{"formula": "(001) face of monoclinic HfO₂, reconstructed while bare and then modified by replacing O with 2 Cl at 2.8 per nm²", "case": "recoil ejection of HfCl from the surface, Hf at z_top − 2.27 Å (z_top = highest atom), HfCl kicked as one unit along the outward normal, bonded to the surface via 3 Hf-O and 1 Hf-Cl, A = 1.06 nm², T = 0 K", "xc": "r2SCAN molecular dynamics", "remark": "not checked against measurements; may be off, as the trajectory didn't conserve energy well", "outward E_kin of HfCl₂O after escape (estimate for 12.06 eV recoil) [eV]": 0.44}